Computed values

PBEsol predicts that a (100) film of Pt2AgZn2 (about 7 Å thick (on the ordered crystal's own axes), with Pd for the outermost Pt) has a computed E_gap of 0.00 eV.
r2SCAN+SOC gives a BBa₂Ge₂Ir₂(0 1 0) slab (C2/m) (slab thickness = 6.4 Å) (remark: doubtful: it includes the strain energy of another functional's geometry) an E_surf of 1.10 J/m².